Calculated properties

| Formula | Space group | Case | Method | Mean density of states in a window of roughly ±0.2 eV centred on EF [states/eV per atom] |
|---|---|---|---|---|
| Mg2Pd3Ga | P-3m1 | in the unit cell of Mg2Pd3Sn | hybrid DFT (HSE06) | 0.321 |